| Formula | Space group | System | Method | Remark | Result |
|---|---|---|---|---|---|
| diamond cubic Si | Fd-3m | Au on Si's site next to interstitial vanadium (V, which isn't a vacancy), charge -1, spin 3/2, about C3v symmetry, nucleus: Si with 4 Si at 2.36 to 2.43 Å and 1 V at 2.72 Å, 2.72 Å from the atom with the most spin, mean of 3 alike | DFT-HSE06 | sensitive to the k-mesh | Voronoi spin population of the atom 0.072 electrons; N_s↑ − N_s↓ in the atom's PAW sphere -0.001 electrons; spin-up minus spin-down p occupation in the atom's PAW sphere 0.016 electrons; d-orbital spin population in the atom's PAW sphere 0.002 electrons |
| HfO2 | Pca21 | Si on Hf's site next to Y on Hf's site, charge 0, spin 1/2, about C1 symmetry, nucleus: Hf with 7 O at 1.99 to 2.24 Å, 1.99 Å from the atom with the most spin | PBEsol on HSE06 geometries | a lower, rearranged state exists; the electron may be partly the host's own | Voronoi spin population of the atom -0.009 electrons |
| cubic diamond (carbon) | - | substitutional Y (Y_C), charge +2, spin 3/2, about C3v symmetry, nucleus: C with 4 C at 1.52 to 1.55 Å, 2.17 Å from the atom with the most spin, mean of 6 alike | r²SCAN on HSE06 geometries | the ground state is unsure | Voronoi spin population of the atom 0.044 electrons |
| 3C-silicon carbide | F-43m, cubic | vanadium substitutional on Si, 3C polytype, charge 0, spin 1/2, about D2d symmetry, nucleus: C with 4 Si at 1.88 to 1.89 Å, 4.75 Å from the atom with the most spin, mean of 4 alike | r²SCAN on HSE06 geometries | - | Voronoi spin population of the atom -0.003 electrons |
| theta-aluminum oxide | - | N substitutional on O complexed with a F substitutional on O (N_O–F_O), charge +1, spin 1/2, on the O site with 3 Al at a mean 1.83 Å and the O site with 3 Al at a mean 1.79 Å, about C1 symmetry, nucleus: F with 2 Al at 1.80 to 2.09 Å, part of the defect, 2.79 Å from the atom with the most spin | PBEsol on HSE06 geometries | - | Voronoi spin population of the atom 0.004 electrons |
| HZO (HfZrO4) | Pc, monoclinic | H interstitial complexed with a Ga substitutional on Hf (H_i–Ga_Hf), polar orthorhombic phase, Hf and Zr in alternate (001) planes, charge +1, spin 1/2, about C1 symmetry, nucleus: Hf with 7 O at 2.09 to 2.29 Å, 3.49 Å from the atom with the most spin | DD-PBE0 on HSE06 geometries | a lower, rearranged state exists | Voronoi spin population of the atom -0.004 electrons |
| zinc-blende gallium(III) phosphide | F-43m, cubic | Mg substitutional on Ga complexed with a Mg substitutional on Ga (Mg_Ga–Mg_Ga), charge -1, spin 1/2, about C2v symmetry, nucleus: P with 4 Ga at 2.36 to 2.37 Å, 7.71 Å from the atom with the most spin, mean of 2 alike | r²SCAN on HSE06 geometries | probably depends on the cell's size | Voronoi spin population of the atom 0.025 electrons |
| zinc-blende GaAs | F-43m | interstitial Ti, charge +1, spin 3/2, about Td symmetry, nucleus: Ti with 4 Ga at 2.63 Å and 6 As at 2.85 Å, part of the defect and with the most spin | r²SCAN on HSE06 geometries | - | Voronoi spin population of the atom 1.996 electrons |
| beta-silicon nitride | P63/m, hexagonal | Hg substitutional on Si (Hg_Si), charge -1, spin 1/2, about Cs symmetry, nucleus: Si with 4 N at 1.68 to 1.74 Å, 1.68 Å from the atom with the most spin | r²SCAN on HSE06 geometries | - | Voronoi spin population of the atom -0.002 electrons |
| monoclinic zirconium dioxide | - | Y substitutional on Zr complexed with a Cl substitutional on O (Y_Zr–Cl_O), charge -1, spin 1/2, on the O site with 3 Zr at a mean 2.09 Å, about C1 symmetry, nucleus: Cl with 2 Zr at 2.44 to 2.46 Å, 3 O at 2.62 to 2.75 Å and 1 Y at 2.67 Å, part of the defect, 2.46 Å from the atom with the most spin | r²SCAN on HSE06 geometries | - | Voronoi spin population of the atom 0.013 electrons |
| alpha-quartz silicon dioxide | P3221, trigonal | Na interstitial complexed with a B substitutional on Si (Na_i–B_Si), charge -1, spin 1/2, about C1 symmetry, nucleus: Si with 4 O at 1.66 to 1.75 Å, with the most spin | DD-PBE0 on HSE06 geometries | this charge is never the stable one | Voronoi spin population of the atom 0.519 electrons |
| rutile SnO2 | P42/mnm | W on Sn's site, charge +1, spin 1/2, about D2h symmetry, nucleus: Sn with 6 O at 2.05 to 2.10 Å, 3.22 Å from the atom with the most spin, mean of 2 alike | r²SCAN on HSE06 geometries | sensitive to the k-mesh | Voronoi spin population of the atom 0.027 electrons |
| β-Ga2O3 | C2/m | F on O's site next to Li on Ga's site, charge 0, spin 1/2, on the Ga site with 4 O at a mean 1.84 Å and the O site with 3 Ga at a mean 1.91 Å, about C1 symmetry, nucleus: Ga with 4 O at 1.82 to 1.89 Å, 1.89 Å from the atom with the most spin | DFT-HSE06 | - | Voronoi spin population of the atom -0.006 electrons; N_s↑ − N_s↓ in the atom's PAW sphere -0.005 electrons; spin-up minus spin-down p occupation in the atom's PAW sphere -0.010 electrons; d-orbital spin population in the atom's PAW sphere 0.005 electrons |
| zircon-type hafnium orthosilicate | - | Y substitutional on Hf complexed with a Si-on-Hf antisite defect (Y_Hf–Si_Hf), charge 0, spin 1/2, about Cs symmetry, nucleus: Si with 4 O at 1.59 to 1.65 Å, 3.1 Å from the atom with the most spin | DFT-HSE06 | a lower, rearranged state exists | Voronoi spin population of the atom -0.001 electrons |